Formula	Symmetry	Case	Method	Remark	Result
aqueous cleavage of the Si-Ge bond of SiH-Ge at a corner of a ten-atom cage cut from silicon and capped with H, as on a (111) face, with Si elsewhere (a cluster model of SiGe) by F⁻	-	microsolvated by 3 extra waters, 1 mol/L etchant, associative route, not the most favorable path found	ωB97M-V/SMD//B3LYP-D4	this method missed its lab check; rough, as a constrained structure stands in for a saddle; ωB97M-V's barriers for Ge and SiGe are far above those from measured etch rates	largest free energy barrier at 25 °C measured from the reactants or any preceding minimum 93.3 kJ mol⁻¹
H2O adsorbed on C2H5-precovered Ru(0001) with 5.9 C2H5 per nm²	-	surface cell area 1.02 nm²	RPBE//rev-vdW-DF2	the same calculation in rev-vdW-DF2 missed its lab check on clean surfaces	adsorption energy ΔE_ads (exothermic negative) 0.01 eV
amorphous oxide of In and Zn in the atomic ratio 1:5	-	O atom (bonded to 3 Zn; to 4 Zn without the defect; 2.52 Å from the defect) at an O vacancy (charge +2; the missing O was bonded to 1 In and 2 Zn; nearest metals In at 2.1 Å, Zn at 2.3 Å, Zn at 2.4 Å, Zn at 3.1 Å and Zn at 3.1 Å)	r²SCAN	such values missed their lab check; a learned potential made the glass	¹⁷O quadrupolar coupling constant C_Q 2.64 MHz; ηQ 0.42
low-cristobalite SiO2 (101) facet terminated by single silanols at 4.9/nm²	-	C atom (in C2H7NSi; bonded to 3 H and N; one of 2 alike) of the adsorbed product of the step O-SiH(NMe2)2* + H → O-SiH(NMe2)* + HNMe2 (earlier: SiH(NMe2)3 binds at O-H and loses NMe2 as HNMe2), θ = 0.61 nm⁻²	HSE06 ΔSCF on r2SCAN+rVV10 geometries	not checked against measurements; the product may have lower forms	C 1s core-level shift relative to C bonded to 3 H and N in gas-phase SiH(NMe2)3 0.24 eV
B1 magnesium oxide	-	iron at the magnesium position (Fe_Mg), charge 0, spin 2, about C2h symmetry, nucleus: O with 5 Mg at 2.10 to 2.12 Å and 1 Fe at 2.12 Å, 2.12 Å from the atom with the most spin, mean of 2 alike	r2SCAN on HSE06 geometries	in a test radical the isotropic part was over 25% off the all-electron value	¹⁷O hyperfine coupling (Axx + Ayy + Azz)/3 -11.9 MHz; anisotropic part b of the ¹⁷O hyperfine interaction (A∥ = a_iso + 2b) -1.88 MHz
bare Si(111), with adatoms and rest atoms (2×2)	-	F atom (bonded to Si of the surface) of reacted HF (split into F (on Si) and H (on Si)), coverage 0.65 per nm²	HSE06 ΔSCF on r2SCAN+rVV10 geometries	not checked against measurements; the real surface's full reconstruction is left out; other products may be lower	F 1s core-level shift (CLS) from the line of F bound to H in gas-phase HF -3.82 eV
the gas-phase ligand exchange HfH2I2 + AlH3 → HfH3I + AlH2I	-	-	ωB97X-D3(BJ)	-	length of the newly formed Hf–H bond in the first product 1.84 Å; Mayer bond order of the first product's new hafnium–hydrogen bond 0.97; Hirshfeld atomic charge of hafnium in product 1 0.66 e; length of the new aluminum–iodine bond in the second reaction product 2.45 Å; Mayer bond order (MBO) of the newly formed Al–I bond in the second product 1.20; Hirshfeld charge on Al in the second product 0.46 e
beta-silicon nitride	-	vacancy–hydrogen complex (V_Si–H_i), overall spin moment 0 μB when the defect charge is -1, 1 μB when it is -2, metastable arrangement when it is -1	r²SCAN	a lower electronic state was found; one charge is never the lowest (negative U)	configuration-coordinate difference ΔQ between the q = -1 and q = -2 equilibrium geometries 0.45 amu^½ Å; peak atomic displacement for the -1/-2 charge-state pair 0.03 Å
HF-mediated Ge–Si bond scission in the SiGe model cluster Ge(SiH3)(OH)2-SiH3 in water	-	direct reaction in 1 M etchant without forming an adduct, 2 extra explicit solvent waters	LC-ωPBE-D3(BJ)/SMD//B3LYP-D4	this method missed its lab check; the change with temperature is unreliable; ωB97M-V's barriers for Ge and SiGe are far above those from measured etch rates	log10 of the per-bond transition state theory rate in s⁻¹ at 80 °C in 1 M etchant -14.3
cobalt disilicide (CoSi2)	Fm-3m	Ar randomly substituted for Co, 5.8 defects per 100 lattice sites, i.e. 17% of the Co sublattice	GGA-PBEsol	the lattice partly rebuilt itself on relaxing; a cell changed shape, which a film might not allow	calculated density 4.41 g/cm³; volume dilatation referred to a perfect lattice of as many sites (uncertain by no less than 0.5 percentage points) 12.2 %
gas-phase reaction InCl3 + H2O2 → In(OOH)Cl2 + HCl	-	-	CCSD(T)//ωB97X-D3(BJ)	-	298 K reaction enthalpy 71.5 kJ mol⁻¹
gas-phase ligand exchange WH2Cp2 + AlI3 → WHCp2I + AlHI2	-	-	transition-state theory with Eckart tunneling on r2SCAN-D4//ωB97X-D3(BJ)	not checked against measurements; the pair may be trapped as a complex	log10 of the high-pressure-limit rate constant (cm³ molecule⁻¹ s⁻¹) at 100 °C -21.1; log10 of the high-pressure-limit rate constant (cm³ molecule⁻¹ s⁻¹) at 200 °C -20.1; log10 of the high-pressure-limit rate constant (cm³ molecule⁻¹ s⁻¹) at 300 °C -19.4; log10 of the high-pressure-limit rate constant (cm³ molecule⁻¹ s⁻¹) at 400 °C -18.9
amorphous oxide with a metal composition of In:Ga:Zn = 2:1:1	-	In atom (bonded to 6 O; 3.91 Å from the defect) at an O vacancy (charge +2; the missing O was bonded to 2 Ga and 1 Zn; nearest metals Ga at 1.8 Å, Zn at 1.9 Å, Ga at 2.7 Å, Ga at 2.7 Å and Ga at 3.4 Å)	r²SCAN	not checked against measurements; a learned potential made the glass; without the cell's charged background, about 0.2 eV higher per unit of positive charge; with the core hole its sign may differ	initial-state In 1s core-level binding energy shift relative to the In average in the defect-free film -0.14 eV; initial-state In 1s core-level binding energy shift relative to the same atom in the defect-free structure 0.34 eV
bare monoclinic ZrO2(-111)	-	reaction Zr(NMe2)4 → Zr(NMe2)3* + NMe2* (dissociative adsorption), 1.33 nm² cell	HSE06-D3(BJ)//r2SCAN+rVV10	not checked against measurements	energy change on reactant adsorption (adsorbed minus separated) -3.97 eV; reaction energy from separated reactants to product at the most stable site found -4.38 eV
F-transfer step from adsorbed BHF to the Ir(100) surface, BHF* → BH* + F*	-	-	harmonic transition-state theory on r2SCAN+rVV10//rev-vdW-DF2	the same calculation in rev-vdW-DF2 missed its lab check on barriers	log10 of the rate constant of the forward reaction in s⁻¹ at 200 °C 5.3; log10 of the rate constant of the forward reaction in s⁻¹ at 300 °C 6.4; log10 of the rate constant of the forward reaction in s⁻¹ at 400 °C 7.2; 300 °C reverse rate constant per site at unit coverages, log10(k/s⁻¹) 5.1
α-aluminum oxide	R-3c	hafnium–hafnium complex (Hf_Al–Hf_Al), charge +1, spin 1/2, about D3 symmetry, nucleus: Al with 6 O at 1.81 to 2.00 Å, 2.92 Å from the atom with the most spin, mean of 6 alike	r2SCAN on HSE06 geometries	the isotropic part lacks core polarization	²⁷Al isotropic hyperfine coupling constant 4.12 MHz; b(²⁷Al) = (A∥ − A_iso)/2 0.39 MHz
process e⁻ + Mn(OH)(Me-amd)(g) → Mn(OH)(g) + Me-amd⁺(g, rearranged) + 2 e⁻	-	Me-amd: N,N'-dimethylacetamidinato	ωB97M-V//ωB97X-D3(BJ)	not checked against measurements	0 K thermochemical threshold energy 12.08 eV
Cl-covered GaN(0001) having three Cl atoms for each four uppermost Ga	-	ligand transfer Cl* + Hhfac → hfac* + HCl, which hands hfac to a top Ga atom (originally bonded to 3 N and 2 Cl), 1.05 nm² surface cell	r2SCAN+rVV10	not checked against measurements; other bonds change too; the polar slab has an unscreened field	reaction energy from the separated reactants to the separated products 0.40 eV; reaction energy before product desorption, relative to the separated reactants 0.35 eV
shorted FeCAP made of (111)-oriented Pca21 HfO2 and Ru(0001) electrodes	-	6 cation planes thick, hcp Ru strained to fit the film, abrupt single-domain model, polarization counted from cubic fluorite, polarized from bottom to top, with one O vacancy just above cation plane 1 from the bottom (by its place in the cubic fluorite), on a site that is threefold in the bulk, one per 45 Å², neutral cell	r2SCAN+rVV10	not checked against measurements; the vacancy moved to another sort of site, and these values are for that one	distance of the closest ruthenium atom from the vacancy site in the optimised geometry 1.77 Å; distance of the closest oxygen atom from the vacancy site in the optimised geometry 2.19 Å; distance of the closest hafnium atom from the vacancy site in the optimised geometry 2.02 Å
amorphous In-Ga-Zn oxide (In:Ga:Zn = 1:2:1)	-	O atom (neighbours Ga at 1.86 Å (which has 4 O), Ga at 1.88 Å (4 O), Zn at 1.90 Å (3 O); 2.85 Å from the defect) at an O vacancy (charge +2; the missing O was bonded to 1 In, 1 Ga and 2 Zn; nearest metals Ga at 2.5 Å, In at 2.6 Å, Zn at 2.6 Å, Zn at 3.4 Å and Ga at 3.5 Å)	LAK ΔSCF on r2SCAN geometries	not checked against measurements; a learned potential made the glass; without the cell's charged background, about 0.2 eV higher per unit of positive charge	XPS chemical shift ΔEb of the O 1s level relative to its mean in the defect-free film 1.01 eV
2H-tungsten diselenide	-	nitrogen–oxygen complex (N_Se–O_Se), 2H polytype, at the measured lattice, charge -1, C3v symmetry, local vibrational mode: the 3rd highest of 5, shared by the defect's N and O	r²SCAN	-	harmonic ¹⁴N → ¹⁵N isotope shift for the defect N atom -6.7 1/cm; harmonic ¹⁶O → ¹⁸O isotope shift for the defect O atom -17.8 1/cm
mono-H-terminated Ge(111), one H per top-layer Ge	-	etch step (*Ge)3GeBr + H2O(g) → (*Ge)2GeBr(OH) + *GeH (H2O breaking the Ge-Ge back bond), 1.25 nm² surface cell	HSE06-D3(BJ)//r2SCAN+rVV10	r2SCAN+rVV10 missed its lab check on barriers	E(TS) − E(adsorbed state) 2.46 eV; ETS relative to the separated reactants 2.24 eV; reverse barrier 1.22 eV
hydroxylated monoclinic HfO2 (-111) with terminal and bridging OH densities of 2.3 and 2.3 nm⁻² respectively	-	reaction O-H* + BCl3 → O-BCl2* + HCl (first ligand exchange), 1.31 nm² supercell	HSE06-D3(BJ)//r2SCAN+rVV10	not checked against measurements	reaction energy from separated reactants to separated products -1.23 eV; energy of reaction ΔEr at the most favourable site studied (reactants and products both separated) -2.40 eV; ΔE (separated reactants → adsorbed products, before desorption) -1.85 eV; gaseous product desorption energy 0.62 eV
unpassivated InAs(110) surface	-	etch step PF3(g) → F (on 1 In) + PF2 (on 1 As) (PF3 breaking its P-F bond), 1.57 nm² surface cell	r2SCAN+rVV10	not checked against measurements; the saddle may be that of another motion	E_act (adsorbed reactants → TS) 0.68 eV; ETS (relative to separated reactants) 0.24 eV; reverse barrier 0.20 eV; overall energy barrier (largest rise from any state to a later one) 0.68 eV